Calculated properties

[PBEsol] SnGe3 (tin germanide) (space group R3m, no. 160): average DOS within approximately ±0.4 eV of the Fermi level = 0.090 states/eV per atom